third transition state in the aqueous cleavage of the Si-O bond of Si(OSiH3)2(O⁻)-OSiH3 (a cluster model of SiO2 in an alkali) by water (helped by H3PO4), 3 further explicit waters, etchant at 1 mol/L, associative path; at this point: H transfer; ωB97M-V/SMD//B3LYP-D4; WBI(Si–O_leaving): 0.43; q_IAO(central Si): 1.85 e; IAO-derived partial atomic charge on the O being displaced: -0.91 e
the second transition state in the aqueous cleavage of the Si-O bond of Si(OH)3-OH by water, 2 further explicit waters, in pure water, associative path; at this point: Si-O breaks and 2 H transfers; ωB97M-V/SMD//B3LYP-D4; WBI(Si–O_leaving): 0.52; q_IAO(central Si): 1.87 e; IAO-derived partial atomic charge on the O being displaced: -0.88 e
the second intermediate in the aqueous cleavage of the Si-O bond of SiF3-OAl(OH)3⁻ (a cluster model of a silicate of Al) by HF2⁻, 3 further explicit waters, etchant at 1 mol/L, associative path; at this point: adduct; ωB97M-V/SMD//B3LYP-D4 (remark: continuum solvation is poor at so high a charge); WBI(Si–O_leaving): 0.45; q_IAO(central Si): 1.99 e; IAO-derived partial atomic charge on the O being displaced: -0.87 e
first transition state in the aqueous cleavage of the Si-O bond of Si(OSiH3)(OH)2-OH (a cluster model of SiO2) by HF with H3PO4, 3 further explicit waters, etchant at 1 mol/L, its parts already together, associative path; at this point: Si-F forms and H transfer; ωB97M-V/SMD//B3LYP-D4; WBI(Si–O_leaving): 0.71; q_IAO(central Si): 1.91 e; IAO-derived partial atomic charge on the O being displaced: -0.88 e; Wiberg bond index (WBI) for the incipient Si–F bond: 0.22
the third intermediate in the aqueous cleavage of the Si-O bond of SiF3-OAl(OH)3⁻ (a cluster model of a silicate of Al) by water (helped by H3PO4), 3 further explicit waters, etchant at 1 mol/L, associative path; at this point: adduct; ωB97M-V/SMD//B3LYP-D4; WBI(Si–O_leaving): 0.49; q_IAO(central Si): 1.95 e; IAO-derived partial atomic charge on the O being displaced: -0.86 e
third transition state in the aqueous cleavage of the Si-O bond of Si-OH at a corner of the cube Si8O12, whose other corners bear H (a cluster model of SiO2) by H3PO4, 3 further explicit waters, etchant at 1 mol/L, associative path; at this point: Si-O breaks; ωB97M-V/SMD//B3LYP-D4; WBI(Si–O_leaving): 0.19; q_IAO(central Si): 1.91 e; IAO-derived partial atomic charge on the O being displaced: -0.74 e
2nd intermediate of water cleaving the Si–O bond of Si(OSiH3)F2–OSiH3 (cluster model, SiO2) in aqueous solution, 6 further explicit waters, in pure water, associative path; at this point: adduct; ωB97M-V/SMD//B3LYP-D4; WBI(Si–O_leaving): 0.69; q_IAO(central Si): 1.94 e; IAO-derived partial atomic charge on the O being displaced: -1.02 e
first transition state in the aqueous cleavage of the Si-O bond of Si(OH)2-O in the ring Si(OH)2O(SiH2O)2 (a cluster model of strained SiO2) by HF2⁻ with NH4⁺, 3 further explicit waters, etchant at 1 mol/L, its parts already together, associative path; at this point: Si-F forms and H transfer; ωB97M-V/SMD//B3LYP-D4; WBI(Si–O_leaving): 0.69; q_IAO(central Si): 1.90 e; IAO-derived partial atomic charge on the O being displaced: -1.02 e; Wiberg bond index (WBI) for the incipient Si–F bond: 0.21